According to r²SCAN ΔSCF on r²SCAN+rVV10 geometries, a surface Ge atom (bonded to 3 Ge, and to F of the adsorbate; 0.1 Å below the adsorbate-free surface's top heavy atom) beside reacted F2 (split into HF (with H from the slab, with no bond to the surface) and F (on Ge)) on Ge(100)-(2×1), with one H on each dimer atom (coverage 0.78 per nm²) (remark: a 3p hole stands in for the 3d one; other products may be lower) has a Ge 3d5/2 binding energy (referenced to the vacuum level of the adsorbate-free surface, calibrated to one measured line) of 34.46 eV, a Ge 3d5/2 CLS relative to the substrate component of 0.80 eV, a Ge 3d5/2 CLS in the initial-state approximation, relative to the substrate peak of 0.53 eV and a Ge 3d5/2 core-level shift from the substrate line (final-state part only) of 0.27 eV.